When a Hf atom (bonded to 5 O at 1.92 to 2.19 Å; 0.5 Å into the amorphous SiO2 from the SiO2/HfO2 interface nearest the channel's upper face) in a stack of HfO2/SiO2 on Si(001) (model 2) is calculated with r²SCAN ΔSCF on HSE06 geometries (remark: atoms' shifts narrowly missed their lab check; one small model of the interface; a final state kept from drawing electrons into an empty level; the frozen core made Hf's shifts 21% too large in test molecules; includes this model's interface dipole), the Hf 4f binding energy shift relative to the average inside the amorphous HfO2 is 0.82 eV.